DFT results

Crystal & Symmetry & System & Functional & Remark & Result \\
\hline
clean Mo(110) surface & - & reaction [C4H9S]* + TaCl5 → Cl* + [C4H9S]TaCl4 at a full inhibitor layer of butanethiol (bound by BuSH → C4H9S* + ½ H2; 5.9 per nm²), simulation cell cross-section 1.54 nm² & rev-vdW-DF2//r2SCAN+rVV10 & not checked against measurements; the separated products may be too high & energy of the separated products relative to the separated reactants 0.92 eV \\
bare, unpassivated (110) RuAl & - & C atom (bonded to 3 H and Si; one of 3 alike) of intact adsorbed SiMe3Cl, adsorbed at an areal density of 1.00/nm² & PBEsol ΔSCF on r2SCAN+rVV10 geometries & not checked against measurements; at best metastable, as a reacted form is lower; the hole is probably overscreened in this small cell; a charge-transfer final state, so the main line may lie higher & vacuum-referenced C 1s binding-energy shift (work function of the adsorbate-free surface added) vs. C bonded to 3 H and Si in gas-phase trimethylsilyl chloride -0.07 eV \\
reactant complex of the gas-phase reaction Ru(chd)(CO)2 + C6H5OH → RuH(OC6H5)(chd)(CO)2 & - & singlet; second reactant: a molecular model of a phenolic hydroxyl; surface modeled: an oxidised carbon mask, or a resist; chd: 1,3-cyclohexadiene & ωB97M-V//ωB97X-D3(BJ) & not checked against measurements & enthalpy relative to the separated reactants at 298 K -72.8 kJ mol⁻¹ \\
alpha-Al2O3 & R-3c & Hf on Al's site, charge +1, no free-carrier scattering, averaged over directions & HSE06 (partly with r2SCAN force constants) + T-matrix and Boltzmann transport & the same calculation in r2SCAN missed its lab check on dopants that give free carriers; the defect's scattering is probably a little low; may not be converged in the phonon mesh & defect density required to reduce the lattice thermal conductivity by 10% at 300 K 1.4e+19 cm^-3; defect density required to reduce the lattice thermal conductivity by 50% at 300 K 2.8e+20 cm^-3 \\
C on B's site beside an adatom of H in free-standing monolayer h-BN & - & - & r2SCAN+rVV10+SOC & the conduction band edge is a weakly bound state; such values missed their lab check & (-1/0) level's depth below the conduction band minimum -0.55 eV \\
cubic AuAl$_{2}$ (purple plague) & Fm-3m, No. 225 & N$_{i}$, N at its preferred site, with 4 Al and 1 Au in its coordination shell & DFT-r2SCAN & - & ħω_min of the three N normal modes (frozen host) 53 meV; N LVM energy (middle of 3 modes, fixed host) 54 meV; highest N vibrational frequency ħω in the rigid-lattice approximation 54 meV \\
reaction Ru(cymene)(chd)* + O* → Ru(cyclo[C(CH(CH3)2)CHCHC(CH2)CHCH])(chd)* + OH* on Ru(0001) & - & chd: 1,3-cyclohexadiene, cymene: p-cymene & rev-vdW-DF2 & this method puts whole depositions too far uphill & reaction energy E$_{rxn}$, non-interacting separate adsorbates -2.09 eV \\
gas-phase ion-pair process e⁻ + SiF(NCO) → SiF⁺ + NCO⁻ + e⁻ & - & - & B2GP-PLYP-D3(BJ)//ωB97X-D3(BJ) & not checked against measurements & minimum energy thermochemically required for the reaction at 0 K 8.74 eV \\
NbCl5···(CH3)2NNH2 reactant complex on the gas-phase protonolysis pathway to Nb(CH3N(CH3)NH)Cl4 + HCl & - & singlet spin state & ωB97X-D3(BJ) & - & Nb-Cl bond length (bond that breaks during the reaction) 2.32 angstrom; Mayer bond order of the Nb–Cl bond broken in the reaction 1.11; H-N bond length (bond that breaks during the reaction) 1.02 angstrom; Mayer bond order of the H–N bond broken in the reaction 0.95; niobium–nitrogen distance for the bond that the reaction forms 2.36 angstrom; Nb-N Mayer bond order (bond formed by the reaction) 0.41 \\
lutetium and tantalum co-doped HfO$_{2}$, monoclinic P21/c polymorph, 3.12% and 3.12% of cation sites respectively & - & zero stress, one Hf$_{30}$LuTaO$_{64}$ special quasirandom structure (SQS) & r2SCAN+rVV10 & not checked against measurements & smallest pseudocubic lattice constant 5.092 angstrom; intermediate pseudocubic lattice parameter 5.186 angstrom; longest edge of the pseudocubic cell 5.260 angstrom \\
monoclinic InGaZnO$_{4}$ (IGZO) & P2/m, No. 10 & Zn$_{Ga}$, Ga and Zn ordered in rows, charge 0, spin 1/2, about Cs symmetry, nucleus: O with 1 Zn at 2.00 Å and 3 In at 2.16 to 2.17 Å, 2.89 Å from the atom with the most spin, mean of 2 alike & DFT-HSE06 & - & oxygen-17 hyperfine interaction tensor eigenvalue closest to zero 1.90 MHz; ¹⁷O A-tensor eigenvalue of intermediate magnitude 2.07 MHz; ¹⁷O A-tensor eigenvalue of largest magnitude -12.7 MHz; core contribution to the ¹⁷O Fermi contact term 3.96 MHz \\
1T-PtSe$_{2}$ monolayer, free-standing, with one top-side Se point vacancy and one Pd atom & - & - & r2SCAN+rVV10 & this method missed its lab check & E$_{sheet}$ + E$_{free}$ atom − E$_{sheet}$+atom at the most stable site 4.86 eV; E$_{TS}$ (through-sheet penetration, free atom = 0) -1.77 eV; adsorption energy at the most stable site relative to bulk Pd, negative if more stable than the bulk -0.42 eV; saddle-point energy for Pd permeation through the sheet, relative to bulk Pd 2.67 eV; energy change from an adatom on the pristine sheet to the most stable site -2.15 eV; energy relative to an adatom on the pristine sheet at the transition state for passing through 0.94 eV \\
β-Si$_{3}$N$_{4}$(0001) termination carrying 6.0 NH$_{2}$ + 6.0 NH per nm² & - & surface N atom (bonded to 3 H and Si; donating an H bond to N, donating an H bond to O, donating an H bond to S; level with the adsorbate-free surface's top heavy atom) beside reacted MeSO3H (split into CH3O3S (with no bond to the surface) and H (on N)), adsorbed at an areal density of 0.67/nm² & r2SCAN+rVV10 & other products may be lower & shortest N–H bond length 1.02 angstrom; length of the longest nitrogen–hydrogen bond 1.05 angstrom; N-Si bond distance 1.83 angstrom; r(H···N) as hydrogen-bond donor 1.80 angstrom; r(H···S) as hydrogen-bond donor 2.55 angstrom; r(H···O) as hydrogen-bond donor 1.68 angstrom \\
Ga/1H-MoS$_{2}$ free-standing monolayer with one S2 double vacancy, both S atoms of a column removed (one Ga atom) & - & adatom at its binding site & r2SCAN+rVV10 & this method missed its lab check & perpendicular distance from the mid-plane of the sheet 2.73 angstrom \\
gas-phase dissociative ionization e⁻ + Ru(CO)4(PMe3) → Ru(CO)4 + PMe3⁺ + 2 e⁻ & - & - & r2SCAN-D4//ωB97X-D3(BJ) & not checked against measurements & minimum energy thermochemically required for the reaction at 0 K 9.53 eV \\
the intermediate in the aqueous cleavage of the Si-O bond of Si(OSiH3)2(CH3)-OSiH3 (a cluster model of a low-k organosilicate) by water (helped by ethylenediamine) & - & 3 further explicit waters, etchant at 1 mol/L, associative path; at this point: adduct & B3LYP-D4/C-PCM & - & Si–O(leaving group) distance 1.824 angstrom \\
lithium- and phosphorus-codoped wurtzite AlN, with 8.33% and 8.33% of cation sites occupied, respectively & - & zero stress, one Al$_{40}$Li$_{4}$P$_{4}$N$_{48}$ special quasirandom structure (SQS) & DFT-r2SCAN & the same calculation in r2SCAN+rVV10 missed its lab check & electromechanical coupling coefficient k_t² 4.5 % \\
beta-Ga2O3 & C2/m & As on O's site, on the O site with 4 Ga neighbours at a mean 2.01 Å, net spin 0 μB at charge +5 and 1 μB at charge +4 & HISS & it has rearranged away from the named sites; the same atoms are lower as another defect; one charge is never the lowest (negative U); an unsure charge correction; such values missed their lab check & E$_{rel}$ (q = +5, from the q = +4 geometry) 2.21 eV; S$_{HR}$ in charge state +5, from the geometry of charge state +4 47; effective phonon energy at charge +5, +5/+4 configuration coordinate 45 meV; effective phonon energy at charge +4, +5/+4 configuration coordinate 31 meV \\
shorted FeCAP made of (111)-oriented Pca21 Hf$_{0.5}$Zr$_{0.5}$O$_{2}$ and Ru(0001) electrodes & - & 6 cation planes thick, ordered alloy, at +1% biaxial strain, hcp Ru strained to fit the film, abrupt single-domain model, polarization counted from cubic fluorite & r2SCAN+rVV10 & not checked against measurements & mid-film out-of-plane polarization as a fraction of the bulk value 110 % \\
a-SiO$_{2}$ with 4.1 surface OH sites per nm² & - & band of the Si-O stretch of OH bonded to Si (mixed with the motion of the slab's own bonds; one mode per cell) at the reacting site after the step O-H* + (O)2HfCl2* → (O)3HfCl* + HCl (earlier: HfCl4 binds at O-H and loses Cl as HCl, then the grafted group loses Cl as HCl to another O-H), supercell cross-section 1.5 nm² & r2SCAN+rVV10 & such values missed their lab check in r2SCAN+rVV10; one small patch, and a learned potential made the glass; the product may have lower forms & vibrational frequency in the harmonic approximation 952 cm-1; harmonic vibrational frequency upon H-to-D isotopic substitution 931 cm-1 \\
gaseous PH2F & - & name: fluorophosphine & CCSD(T)//ωB97X-D3(BJ) & not checked against measurements; the ion is at best metastable & adiabatic electron affinity (AEA) -0.48 eV; anion vertical detachment energy 0.72 eV \\
m-hafnium oxide & - & H$_{i}$–H$_{i}$ center, charge -1, spin 1/2, about Ci symmetry, nucleus: Hf with 7 O at 2.04 to 2.25 Å, 4.39 Å from the atom with the most spin, mean of 2 alike & PBEsol on HSE06 geometries & hardly checked against measurements for such a metal; this charge is never the stable one; the orbital term is left out, and may be large; the isotropic part lacks core polarization & isotropic component of the ¹⁷⁷Hf hyperfine tensor 20.1 MHz; b(¹⁷⁷Hf) in A∥ = a + 2b 0.45 MHz \\
tetragonal (P42/nmc) HfO2 with Si on 6.25% of the cation sites and uncompensated vacancies on 3.12% of the O sites & - & stress-free, one quasi-random Hf30Si2O62 cell & r2SCAN+rVV10 & the tetragonal cell is distorted, and is tetragonal only on average; the cell is held, and may deform if free & average transverse effective charge Z*$_{T}$ of Si 3.92 e; average transverse effective charge Z*$_{T}$ of Hf 5.12 e; average transverse effective charge Z*$_{T}$ of O -2.60 e \\
a 5-layer stack of WSe2 in AbA BaB CbC BcB CbC stacking & - & sites lettered from the bottom, anions in capitals & optB86b-vdW & not checked against measurements & site-averaged electrostatic potential difference φ_2 − φ_1 (layers indexed bottom to top) 9.7 mV; site-averaged electrostatic potential difference φ_3 − φ_2 (layers indexed bottom to top) 49.2 mV; site-averaged electrostatic potential difference φ_4 − φ_3 (layers indexed bottom to top) 0.5 mV; site-averaged electrostatic potential difference φ_5 − φ_4 (layers indexed bottom to top) -8.8 mV \\
bare Si(001)-2×1 surface & - & reaction GeH4(g) → GeH3* + H* (dissociative adsorption; GeH3 goes to the Si atom and H to the As atom) at the two atoms of one dimer (bare Si and bare As), periodic surface cell, 2.36 nm² & r2SCAN+rVV10 & this method missed its lab check on barriers; a lower path may exist; other bonds change too; the product isn't quite the equation's & activation energy for the back reaction 0.58 eV \\
reaction BOCH(CH2N(CH3)2)(CH3)* → dmap* + B* on Cu(111) & - & dmap: 1-dimethylamino-2-propoxide & optB88-vdW//rev-vdW-DF2 & the same calculation in rev-vdW-DF2 missed its lab check & activation barrier relative to the adsorbed reactant 2.76 eV \\
vacuum-separated ZrO$_{2}$ (011) slab containing 8 cation layers and constructed from the monoclinic structure (space group P21/c) & - & 1 added O (peroxo) per side per 38 Å² cell & one-shot HSE06 on r2SCAN+rVV10 orbitals and geometries & not checked against measurements & surface energy γ (mean of both faces, relative to the crystal and free O2 at 0 K) 1.6 J/m^2; formation energy relative to monoclinic P21/c bulk and gas-phase O$_{2}$ at 0 K 470.3 meV per cation; ΔE$_{rxn}$ for bare film + O$_{2}$ → surface peroxide, per O added (negative if exothermic) 0.244 eV; ionization energy shift with respect to the bare film (referenced to the bulk band edge, average of both faces) 0.96 eV \\
neutral S atom interacting with a neutral Ta atom in vacuum & - & lowest-energy electronic solution found, vs. two non-interacting atoms & scalar-relativistic r2SCAN & not checked against measurements & V(r = 0.25 Å) 10790.6 eV; V(r = 0.3 Å) 6862.5 eV; V(r = 0.35 Å) 4586.0 eV; V(r = 0.4 Å) 3179.6 eV; V(r = 0.45 Å) 2248.0 eV; V(r = 0.5 Å) 1610.7 eV \\
anatase-phase TiO$_{2}$(101) slab, bare at the start, after O → 2 Br replacement at 3.4 O sites per nm² & - & 1.16 nm^2 surface supercell & r2SCAN+rVV10 & - & initial-state mean Bader charge of the surface titanium atoms that go on to bond 1 added Br 2.31 e; q_Ti from Bader analysis, averaged over surface Ti with 1 bonded added Br, after modification 2.27 e; mean d(Ti–O) of intact back bonds, pre-modification, surface Ti receiving 1 added Br 1.963 angstrom; mean bond distance from surface Ti carrying 1 added Br to its back-bonded O neighbors, intact bonds, after modification 1.936 angstrom \\
zinc-blende Si$_{0.5}$Ge$_{0.5}$ & - & B$_{Si}$–V$_{Si}$ center, an ordered alloy, charge -1, spin 1, about Cs symmetry, nucleus: Si with 4 Ge at 2.40 to 2.41 Å, 6.19 Å from the atom with the most spin, mean of 2 alike & r2SCAN on HSE06 geometries & the isotropic part lacks core polarization & isotropic hyperfine interaction with the ²⁹Si nucleus -6.68 MHz; ²⁹Si dipolar hyperfine coupling T (A∥ = a$_{iso}$ + 2T) -1.17 MHz \\
aqueous [Zn(C$_{3}$H$_{10}$N$_{2}$)(H$_{2}$O)$_{4}$]²⁺ ion & - & octahedral, singlet, ligand bound by 2 amine N; ligand, in any protonation state: 1,3-diaminopropane & ωB97M-V/SMD//B3LYP-D4 with no outer waters & - & lowest Wiberg bond order from Zn to the ligand's amine N 0.16; highest Wiberg bond order from Zn to the ligand's amine N 0.17; smallest Zn–O(water) Wiberg bond index (WBI) 0.09; greatest Zn–O$_{w}$ Wiberg index among the water ligands 0.10 \\
gas-phase dissociative ionization e⁻ + SnCl(OMe) → SnCl + OCH3⁺ (rearranged) + 2 e⁻ & - & - & PBE0-D3(BJ)//ωB97X-D3(BJ) & not checked against measurements & minimum energy thermochemically required for the reaction at 0 K 10.64 eV \\